Task: estimate the r²SCAN result for Ge-site W in zinc-blende GeSi (F-43m) (ordered structure, -2 charge state).
Answer: distance from W to Si (the 4 nearest Si) 2.38 Å and stretching force constant between W and Si (the 4 nearest Si) 12.0 eV/Å²